melt-quenched amorphous InGaZnO4 (quench rate 270 K/ps), Zn atom (bonded to 4 O at 1.93 to 2.12 Å), defect-free, quenched sample 7 by LAK on r2SCAN geometries (remark: such values missed their lab check; a learned potential made the glass) => ⁶⁷Zn C_Q 27.1 MHz